With LDA, we obtain for chalcopyrite CuGaSe₂(110) (space group I4̄2d) (8.0 Å film) an ionization potential (IP) of 5.5 eV.